crystal & symmetry & measured & functional & ΔHf [eV/atom] \\
\hline
ZrSrO3 & P21/m, no. 11 & ZrSrO3 (Pnma): formation enthalpy = -1767.3 kJ/mol (298 K) & DFT-PBEsol & -3.25 \\